Simulation summary

r²SCAN+rVV10 gives Bi4Al2Sr3 (space group C2/c, monoclinic) an electron effective mass m* of 0.32 m_e. DFT (r2SCAN) predicts that Cu2Cd Laves phase (space group P63/mmc) has a Re(ε) at 633 nm of -18 and an Im(ε) at 633 nm of 8.9. DFT (r2SCAN) gives NaBa3Nd3Si6O20 (space group Ama2) a bulk modulus divided by modulus of rigidity of 2.10, a speed of sound (longitudinal) of 5.82 km/s, a transverse sound velocity of 3.14 km/s, a Debye velocity of 3.51 km/s, a θD of 421 K and a minimum lattice thermal conductivity κ_min of 1.1 W/m·K. r²SCAN+U predicts that Pd2NiF9 (space group P321, trigonal) has a magnetic moment at the Ni site of 1.74 μ_B and a magnetic moment at the Pd site of -0.32 μ_B.